Calculated properties

## beta-Ti3Au, Cr on the Ti site, 1-in-24 replacement
DFT-PBEsol results
density of electronic states g(E) within roughly 0.4 eV on either side of the Fermi level: 1.017 states/eV per atom
spin polarisation in the vicinity of the Fermi level: 0.40 %
total magnetization of the cell: 0.505 μ_B
largest on-site spin moment: 1.165 μ_B